DFT (PBEsol) run on layered hexagonal aluminum nitride (P6₃/mmc, #194), O substitutional on N, substitution level 1/24 finished: substitution energy E_sub = 0.27 eV
DFT-LDA run on Li-Ag compound LiAg₇ (Fm-3m, #225), Cu substitutional on Ag (next to 12 Ag), substitution level 1/28 finished: substitution energy E_sub = 0.28 eV
PET-OMat-S (machine-learned potential) run on InAlPAs (R3m, #160), Si substitutional on In, substitution level 1/7 finished: substitution energy E_sub = 0.22 eV
MACE-MPA-0 (machine-learned potential) run on LiPdAl2 (Fm-3m), Ag substituting for Li, 1 in 8 finished: substitution energy E_sub = 1.05 eV
DFT (PBEsol) run on Ga₃Al₂As₅ (gallium aluminum arsenide) (Cm, #8), Fe substitutional on Ga (site 1 of 3), substitution level 1/9 (remark: doubtful) finished: substitution energy E_sub = 1.88 eV
PBE+D3(BJ) run on CuAu-I ordered InGaAs2 (P-4m2), Zn substituting for In, 1 in 8 (remark: doubtful: it includes the strain energy of another functional's geometry) finished: substitution energy E_sub = 0.34 eV
DFT (PBE) run on Ga₄AlAs₅ (gallium aluminum arsenide) (R3m, #160), Sn substitutional on Ga (site 4 of 4), substitution level 1/16 finished: substitution energy E_sub = 1.14 eV
r2SCAN meta-GGA run on LiZnP (F-43m), Ni substituting for Li, 1 in 16 finished: substitution energy E_sub = 2.30 eV
SevenNet-l3i5 (machine-learned potential) run on Hf₂ZrTa₃N₆ (hafnium zirconium tantalum nitride) (P3m1, #156), S substitutional on N (site 6 of 6), substitution level 1/24 finished: substitution energy E_sub = 2.04 eV
vdW-DF-C09 run on SnSb2Se2Te2 (R3m), Al substituting for Sn, 1 in 4 (remark: doubtful: it includes the strain energy of another functional's geometry) finished: substitution energy E_sub = 0.00 eV
r2SCAN+D3(BJ) run on BiSbSTe₂ (R3m, #160), Cd substitutional on Sb, substitution level 1/7 finished: substitution energy E_sub = -0.13 eV
DFT (PBEsol) run on GeSiO4 (Cmmm), B substituting for Si, 1 in 4 (remark: doubtful) finished: substitution energy E_sub = 5.25 eV
DFT (PBEsol) run on zinc indium selenide (ZnIn₂Se₄) (I-4, #82), Cd substitutional on In (site 1 of 2), substitution level 1/10 finished: substitution energy E_sub = 1.01 eV
PW91 run on CdNiTi₂O₆ (cadmium nickel titanium oxide) (R3, #146), Bi substitutional on Cd, substitution level 1/4 (remark: doubtful: it includes the strain energy of another functional's geometry) finished: substitution energy E_sub = 1.08 eV
PET-OMat-S (machine-learned potential) run on WMo₃Se₂Te₆ (Imm2, #44), As substitutional on Se, substitution level 1/4 (remark: doubtful: it includes the strain energy of another functional's geometry) finished: substitution energy E_sub = 1.12 eV
optB88-vdW run on Ga-Al-Bi compound GaAlBi₂ (P-4m2, #115), Ge substitutional on Ga, substitution level 1/8 (remark: doubtful: it includes the strain energy of another functional's geometry) finished: substitution energy E_sub = 0.54 eV
r2SCAN meta-GGA run on Sn₂S₃Se (P3m1, #156), Ge substitutional on Sn (next to 3 S and 3 Se), substitution level 1/8 (remark: doubtful: it includes the strain energy of another functional's geometry) finished: substitution energy E_sub = 0.93 eV
DFT (PBEsol) run on Mg3Pt2Al (Fd-3m), Fe substituting for Pt, 1 in 8 finished: substitution energy E_sub = 2.35 eV
DFT (PBE) run on C (Fd-3m), Sb substituting for C, 1 in 54 finished: substitution energy E_sub = 16.16 eV
DFT-LDA run on KAlGeO₄ (P31c, #159), vanadium substitutional on Ge, substitution level 1/6 (remark: doubtful: it includes the strain energy of another functional's geometry) finished: substitution energy E_sub = -1.08 eV
AM05 run on Pd-Ni-Zn compound PdNiZn₂ (Pmmm, #47), Au substitutional on Pd, substitution level 1/8 (remark: doubtful: it includes the strain energy of another functional's geometry) finished: substitution energy E_sub = 0.71 eV
DFT (PBEsol) run on HfZrGeTiO₈ (I-4, #82), Nb substitutional on Hf, substitution level 1/4 (remark: doubtful) finished: substitution energy E_sub = 3.52 eV
SevenNet-l3i5 (machine-learned potential) run on beta-silicon carbide, In substitutional on Si, substitution level 1/27 finished: substitution energy E_sub = 3.45 eV
MACE-MPA-0 (machine-learned potential) run on Co₄GeSi₃ (R3, #146), Al substitutional on Co (next to 6 Co, 1 Ge and 6 Si), substitution level 1/16 finished: substitution energy E_sub = 1.91 eV